RPBE+D3 run on ordered MgBr1.5Cl0.5 in No. 8 (remark: doubtful: it includes the strain energy of another functional's geometry) finished: mixing enthalpy with respect to P-3m1 MgBr2 and P-3m1 MgCl2 = 6.383 meV atom⁻¹